- Ti3Mo5 [Amm2]: r2SCAN meta-GGA calculated band gap 0.00 eV
- Al3BP3As [Pmm2, no. 25], (001) plane strained biaxially by +1%, remaining dimensions unchanged: GGA-PBEsol energy relative to the unstrained cell 2.283 meV/atom, mean in-plane stress, positive in tension 1.980 GPa
- vanadium molybdenum nitride (V5MoN6) [P-62m, no. 189]: GGA-PBEsol elastic constant C33 935.6 GPa, elastic constant C44 278.4 GPa, Poisson's ratio (Hill average) 0.188, longitudinal speed of sound in a polycrystal 10.36 km/s, transverse speed of sound in a polycrystal 6.420 km/s, elastic Debye temperature 1029 K
- chromium molybdenum vanadium nitride (Cr2MoVN4) [P3m1, no. 156], under biaxial strain of +0.8% in the (0001) plane: TM volume 8.8 Å³ per atom